D022 TiAl3 in I4/mmm, dilute Si solute by r²SCAN (remark: it replaces Al; with a chemical potential of -0.31 eV for the replaced atom) -> impurity solution energy relative to its pure element -0.45 eV